compound & symmetry & system & theory & result & experiment \\
\hline
ordered Ba0.5Ca0.5TiO3 & I-42m & under biaxial strain of +2.4% in the (100) plane & HSE03 & calculated smallest direct gap 3.204 eV & - \\
ordered Sn0.5Ge0.25Si0.25 & P-4m2 & -0.5% [110] uniaxial strain & PBE & energy relative to the unstrained cell 0.134 meV/atom; uniaxial stress, positive in tension -0.277 GPa & - \\
antiperovskite MgCNi3 & - & under 12 GPa pressure & LDA (VWN) & calculated band gap 0.00 eV & MgCNi3 (perovskite, Pm-3m) at ambient pressure: band gap = 0 eV (a metal, no gap) \\
K2TaNbO6 & Fm-3m & at 7.5 GPa & LDA & volume 12.0 Å³/atom & - \\
WAl4C5 & R-3m & - & PBEsol & density 6.017 g/cm³; mean distance to the nearest neighbour 2.117 Å; lattice constant a 2.963 Å; lattice constant c 38.31 Å; mean distance from the Al site to its 6 nearest neighbours 2.133 Å & - \\
Li4PCl & R-3m & -4.5% biaxial strain in the (0001) plane, other dimensions held & PBEsol & mean distance to the nearest neighbour 2.380 Å; shortest distance from Cl to its first shell of neighbours 2.595 Å; longest distance from Cl to its first shell of neighbours 2.595 Å & - \\
NbTaC & Pm & - & PET-OMat-S (machine-learned potential) & volume 14.1 Å³/atom & - \\
CoNi2Sn6 & I4/mmm & - & PBEsol & density 8.422 g/cm³; mean distance to the nearest neighbour 2.657 Å; lattice constant a 4.356 Å; lattice constant c 18.47 Å; mean distance from the Sn site to its first shell of neighbours 2.871 Å & - \\
NiH2O2 & - & sheet & r2SCAN & height between the outermost atoms 3.942 Å; lattice constant a 3.103 Å; mean distance from the Ni site to its 6 nearest neighbours 2.056 Å & - \\
Cu2ScLiO4 & P4/mmm & - & PBE & volume 10.5 Å³/atom & - \\
AlCoBa2O5 & Imma & - & PBE+U & lattice constant a 5.752 Å; lattice constant b 15.26 Å; lattice constant c 5.757 Å & - \\
Ag2SiF6 & Fm-3m & - & GW (G0W0 from PBE) & calculated smallest direct gap 6.022 eV & - \\